DFT results

Crystal & Space group & Case & Method & Remark & Result & experiment \\
\hline
NiFe & P-6m2, hexagonal & uniaxial strain ε = -0.8% along [1-100] & DFT (PBEsol) & doubtful & density of states within about 0.2 eV of the Fermi energy 0.872 states/eV per atom & - \\
PtCu₂Al₆ & P-3m1, trigonal & - & DFT (PBEsol) & - & volume per atom 16 A^3/atom & - \\
Ge3C & P21/m & - & GFN1-xTB (tight binding) & - & volume per atom 19 A^3/atom & - \\
Hf₃C₂N & C2/m, monoclinic & ε_biax = +1.5% in the (010) plane & DFT (PBEsol) & - & volume per atom 12 A^3/atom & - \\
yttrium diboride (YB₂) & P6/mmm, hexagonal & keeping the ScB₂ lattice & r2SCAN meta-GGA & - & elastic-constant Debye temperature TD 924.8 K & - \\
Cr3Fe3Sn2 & P-6m2 & +1% uniaxial strain along [0001] & DFT (PBE) & - & length of lattice vector a 5.485 Å; lattice constant c 4.391 Å; D_calc 8.141 g/cc; average nearest-neighbor distance ⟨dNN⟩ 2.468 Å; min. Sn–1NN distance 2.748 Å; d_max from Sn to its first coordination shell 2.867 Å & - \\
Hf₂Zr₂C₃N & R3m, rhombohedral & - & DFT-LDA & - & density of states within about 0.2 eV of the Fermi energy 0.161 states/eV per atom & - \\
ordered Si₀.₅Ge₂.₅N₄ & Pm, monoclinic & ε_biax = +1% in the (001) plane & DFT-LDA & - & d_max from N to its first coordination shell 1.873 Å; (001) out-of-plane strain -0.859 % & - \\
B2 ScAg & Pm-3m & - & DFT-LDA & without LO-TO splitting & highest Γ-point phonon frequency 171 cm-1 & - \\
hafnium diselenide (HfSe₂) & P4₂/nmc, tetragonal & - & HSE06@PBE & - & theoretical VBM–CBM gap 1.0 eV & HfSe2 (P-3m1): band gap 1.13 eV (n-type) \\
PdAgCuIn & P3m1, trigonal & - & RPBE & - & density of states within about 0.2 eV of the Fermi energy 0.352 states/eV per atom & - \\
Cu₂HgSiTe₄ & C2, monoclinic & - & r2SCAN meta-GGA & - & energy relative to the I-42m ordering 18.69 meV/atom & - \\